Task: estimate the r²SCAN+rVV10 result for the reaction S-S + CH3OH → S-OCH3 + H-S of one molecule with one S-S bond in amorphous GeS2 (at one 2.05 Å bond picked as typical, with the attacked S bonded to 1 S and 1 Ge, and the leaving S to 1 S and 1 Ge at an angle of 101° to the bond) (remark: barely checked against measurements; a learned potential made the glass; probably about 0.2 eV too low, to judge by coupled cluster on molecules; the highest of 2 saddles).
Answer: transition state energy E_TS (referenced to the free gas and pristine glass) 2.42 eV and barrier to reaction from the molecule's energetically most favourable state beside the bond 2.71 eV

Q: What does r²SCAN+rVV10 give for acetylacetone (enol) adsorbed on α-quartz SiO2(0001) with 9.7 F per nm² (coverage 0.70 per nm², intact)?
A: The minimum nonbonded O(ads)···F(surf) distance is 2.69 angstrom.

Task: estimate the harmonic transition-state theory on r²SCAN+rVV10//rev-vdW-DF2 result for the reaction Ru(CH2CHCHCH2)(PhEt)* → Ru(CH2CHCHCH2)* + PhEt* on Ru(10-15) precovered with 1.2 PhEt per nm² (1.69 nm² cell, PhEt: ethylbenzene) (remark: the same calculation in rev-vdW-DF2 missed its lab check on clean surfaces' barriers; the barrier may be too high, as the path starts above the reactants' lowest state; the saddle has no imaginary mode on a rigid slab; may be too fast, as any rise to the separated fragments isn't counted).
Answer: log10 of the reactive uptake coefficient at 300 °C, excluding site blocking by the layer 0.0

Q: What does optB88-vdW//rev-vdW-DF2 give for the reaction NiCp(NO)* → Ni(cyclo[CCHCHCHCH])(NO)* + H* on Ni/Si-terminated NiSi(010) (axes b < a < c) (remark: the same calculation in rev-vdW-DF2 missed its lab check)?
A: The E_a from the adsorbed reactant is 1.45 eV and the transition-state energy referenced to the vapour-phase reactant is -1.48 eV.

Task: estimate the r²SCAN on HSE06 geometries result for a pair made of an O monovacancy and a substitutional P impurity at the Si site (V_{O}–P_{Si}) in HfSiO4 (hafnium silicate) in I41/amd, tetragonal (charge 0, spin 1/2, about Cs symmetry, nucleus: O with 1 Si at 1.63 Å and 2 Hf at 2.13 to 2.26 Å, 5.68 Å from the atom with the most spin) (remark: this charge is never the stable one; in a test radical the isotropic part was over 25% off the all-electron value).
Answer: Fermi contact hyperfine coupling a_iso of ¹⁷O -21.0 MHz and ¹⁷O dipolar hyperfine coupling T (A∥ = a_iso + 2T) -1.01 MHz

Task: estimate the B3LYP-D4/C-PCM result for the first transition state in the aqueous cleavage of the Si-N bond of Si(NHSiH3)2F-NHSiH3 (a cluster model of silicon nitride) by water (helped by acetic acid) (3 further explicit waters, etchant at 1 mol/L, associative path; at this point: Si-O forms).
Answer: length of the Si–N bond to the leaving group 1.732 angstrom, imaginary frequency magnitude 37 1/cm, length of the forming Si–O bond 2.690 angstrom and angle between the forming bond and the leaving-group bond 81 deg

Q: What does binary-encounter-Bethe (BEB) theory on G0W0 levels//ωB97X-D3(BJ) give for gaseous ZnH(SH) (name: hydrido(sulfanyl)zinc) (remark: not checked against measurements)?
A: The total electron-impact ionization cross section Q_ion(10 eV) is 0.0397 Å², the total electron-impact ionization cross section Q_ion(12 eV) is 0.562 Å², the total electron-impact ionization cross section Q_ion(15 eV) is 1.71 Å², the total electron-impact ionization cross section Q_ion(20 eV) is 3.47 Å², the total electron-impact ionization cross section Q_ion(30 eV) is 5.80 Å² and the total electron-impact ionization cross section Q_ion(50 eV) is 7.47 Å².

Q: What does r²SCAN+rVV10 give for Bi_Mo defect in a free-standing 2H-MoTe2 monolayer (remark: such values missed their lab check)?
A: The (+/0) donor level above the valence band is 0.06 eV, the (+/0) donor level below the conduction band is 1.11 eV, the ε(+1/0) − E_vac is -5.01 eV, the (0/−) acceptor level above the valence band is 0.68 eV, the (0/−) acceptor level below the conduction band is 0.50 eV and the ε(0/-1) − E_vac is -4.40 eV.

Q: What does r²SCAN+rVV10//rev-vdW-DF2 give for the reaction CH3CH2CH2* → CH3CH2CH* + H* on Al-terminated D023-ZrAl3(110) (remark: the same calculation in rev-vdW-DF2 missed its lab check)?
A: The E_a from the adsorbed reactant is 1.29 eV.

Task: estimate the PBEsol result for the band of the bend of NH bonded to two Si (one mode per cell) at the reacting site before the step N-H* + SiMe3(NMe2) → N-SiMe3* + HNMe2 on amorphous Si3N4 slab bearing 4.3 NH2 and 4.3 NH per square nanometer of surface (1.2 nm² cell) (remark: such values missed their lab check in r2SCAN+rVV10; one small patch, and a learned potential made the glass).
Answer: band position (harmonic approximation) 951 1/cm

Task: estimate the HSE06 result for O-vacancy defect near the interface between GeO2 and Ge(001) (0.4 Å into the amorphous GeO2 from interface 1, at a site bonded to 2 Ge) (remark: one site in one model).
Answer: net spin moment, q = 0 0.00 μ_B and R_min(Ge-Ge) across the vacancy (charge 0) 2.68 angstrom

Task: estimate the r²SCAN+rVV10 result for the reaction Si-H* + SiMe3(NHSiMe3) → Si-NHSiMe3* + SiHMe3 (ligand's swap with surface hydrogen) on dimerized silicon (100)-(2×1) with one Si–H bond per dimer atom (1.18 nm² cell).
Answer: change in outward dipole moment per cell from the initial surface to the transition state 0.41 e Å, Hirshfeld atomic charge q of the H reaction center at the transition state -0.11 e, Hirshfeld atomic charge q of the N reaction center at the transition state -0.23 e and post-step minus pre-step surface dipole moment per cell (outward positive, any released gas excluded) 0.25 e Å